{"formula": "α-cristobalite SiO2 cut along the (101) plane and hydroxylated to 4.9 Q³ Si–OH groups per nm²", "case": "etch step (*O)HfF3 + HCl(g) → *OH + HfClF3(g) (HCl breaking the last Hf-O back bond; once the site has reacted with 2 HF; Hf in place of the reacting Si atom; the site also has a dative bond to *OH), 1.63 nm² cell", "xc": "r²SCAN+rVV10", "remark": "the reference surface relaxed to a lower form", "change in the cell's outward dipole (after the step, with any gaseous product gone, from the surface before the step) [e Å]": 0.35}